Q: What does HSE06 on r²SCAN geometries give for Sb-substituted ZnTe (F-43m, Te-site dopant fraction 6.25%, dopant concentration 1.1×10²¹ cm⁻³) (periodic impurity array (q = 0), undoped r2SCAN+rVV10 latt. params., w/o SOC) (remark: this method missed its lab check; the mass is rough, as the band is strongly mixed)?
A: The m*_h,opt is 0.513 m0 and the unscreened plasma frequency is 1.73 eV.

Task: estimate the r²SCAN result for AlAs (F-43m) with Be on 6.25% of the Al sites (1.4×10²¹ cm⁻³) (periodic array of neutral dopants, at the undoped r2SCAN lattice, no spin-orbit coupling) (remark: the same calculation in HSE06 missed its lab check).
Answer: m*_h,opt 0.572 m0 and unscreened plasma frequency 1.81 eV

Task: estimate the TASK on r²SCAN+rVV10 geometries result for 2H-MoSe2 (P63/mmc) with V on 4.17% of the Mo sites (6.7×10²⁰ cm⁻³) (bulk layered crystal, periodic array of neutral dopants, at the undoped r2SCAN+rVV10 lattice, no spin-orbit coupling) (remark: the same calculation in HSE06 missed its lab check; the sampled k-points may miss some valleys).
Answer: m*_h,opt 1.06 m0 and unscreened plasma frequency 0.934 eV

Task: estimate the r²SCAN result for BAs (F-43m) with Ge on 3.12% of the As sites (1.1×10²¹ cm⁻³) (periodic array of neutral dopants, at the undoped r2SCAN lattice, no spin-orbit coupling) (remark: the same calculation in HSE06 missed its lab check).
Answer: m*_h,opt 0.352 m0 and unscreened plasma frequency 2.11 eV

Task: estimate the r²SCAN result for 7.6×10²⁰ cm⁻³ Be-doped SiC (polytype 3C, F-43m, Si-site dopant fraction 1.56%) (periodic dopant array, charge state q = 0, cell fixed to the undoped r2SCAN lattice, local symmetry 3m, no SOC) (remark: the same calculation in HSE06 missed its lab check; another form is close in energy, and other methods may prefer it; the mass is rough, as the band is strongly mixed).
Answer: m*_h,opt 0.798 m0 and unscreened plasma frequency 1.14 eV